crystal	symmetry	case	functional	remark	theoretical band gap [eV]
Pt6Ni2Al	-	slab cut parallel to the (001) plane, ~8 Å thick, indexed on the ordered crystal's axes	HSE06	-	0.00
AuTlS2 (100)	P4/mbm, tetragonal	14.8 Å slab	HISS+SOC	-	1.19
chromium dinitride	P-6m2, hexagonal	-	HSEsol	-	0.58
K2NaLiAg4I8	P222, orthorhombic	-	PBE0	-	3.45
VPtSSe3	Cm	sheet, 1 layer	HSE12s	-	0.95
InGaNAs	P3m1	(11-20) surface, 3.8 Å film	WC	-	1.91
NiCu5 (11-20)	P-3m1, trigonal	6.3 Å slab	HSE06	-	0.00
potassium chromium disulfide (10-10)	P-3m1, trigonal	6.2 Å slab	HSE06	-	1.49
Ge3N4	-	(0001) film, about 8 Å thick, with Sb for the outermost N	PBEsol	-	0.72
Pt4CoNi3Ga4	P-1, triclinic	-	HSE06	-	0.00
MgCd4S5	I-4m2	(100) surface, 6.2 Å film	PBEsol	-	1.85
YPo (10-10)	Fm-3m, cubic	5.1 Å slab	PBEsol	doubtful: the gap is so narrow that the bands may be crossed or inverted	0.10
ZnGaAsS (11-20)	R3m, rhombohedral	17.6 Å slab	HSE06	-	2.16
strontium selenate (001)	Cmcm, orthorhombic	11.3 Å slab	r2SCAN+D3(BJ)-ATM	-	4.63
PbSnTe2	P4/mmm, tetragonal	-	PBEsol	-	0.00
In2Al3P5 (100)	C2, monoclinic	4.4 Å slab	HSE06	-	1.27